DFT results

HSE06 hybrid DFT gives W7Cu4Bi4TeO32 (space group #1) a ΔHf of -1.6 eV per atom.

HSE06 hybrid DFT predicts that PtAgPS2 (space group #36) has a ΔHf of -0.4 eV per atom.

HSE06 hybrid DFT predicts that InSiO3 (space group #162) has a ΔHf of -2.2 eV per atom.

r2SCAN+rVV10 gives LiKSi2O5 (space group #4) a ΔHf of -2.8 eV per atom.

r2SCAN+rVV10 predicts that NaAgSb2 (space group Cmcm) has a ΔHf of -0.1 eV per atom.

DFT-LDA predicts that Hf6GaN3 (space group #11) has a ΔHf of -1.4 eV per atom.

r2SCAN meta-GGA gives Nb7Te6 (space group #2) a ΔHf of -0.5 eV per atom.

r2SCAN meta-GGA predicts that Na32O15 (space group #229) (spin-paired calculation) has a ΔHf of -1.3 eV per atom.